{"compound": "Mn3TiO8", "space_group": "P6_3mc", "method": "HSE", "calculated bandgap [eV]": 3.34}
{"compound": "Na2NiAlF7", "space_group": "Imma", "method": "HSE", "calculated bandgap [eV]": 6.55}
{"compound": "Mo3MnAl2C2", "space_group": "P3m1", "method": "r²SCAN", "calculated bandgap [eV]": 0.00}
{"compound": "AuGe2Se2", "space_group": "C2/m", "method": "HSE", "calculated bandgap [eV]": 0.00}
{"compound": "Mn2Co4Ga2C", "space_group": "I4/mmm", "method": "r²SCAN", "calculated bandgap [eV]": 0.00}
{"compound": "MnMo2O8", "space_group": "P-1", "method": "r²SCAN+U+rVV10", "calculated bandgap [eV]": 2.27}
{"compound": "C9H21Cl2N3OPt", "space_group": "P-1", "method": "HSE", "calculated bandgap [eV]": 4.31}
{"compound": "Fe(OH)Cl", "space_group": "P2_1/c", "method": "HSE", "calculated bandgap [eV]": 3.99}
{"compound": "IrSCl", "space_group": "P3m1", "method": "HSE", "calculated bandgap [eV]": 2.68}
{"compound": "RbAgSe", "space_group": "P-6m2", "method": "HSE", "calculated bandgap [eV]": 1.00}
{"compound": "CsCmW2O8", "space_group": "C2/c", "method": "HSE", "calculated bandgap [eV]": 5.04}
{"compound": "Cs2AgYbCl6", "space_group": "Fm-3m", "method": "r²SCAN+rVV10", "calculated bandgap [eV]": 0.15}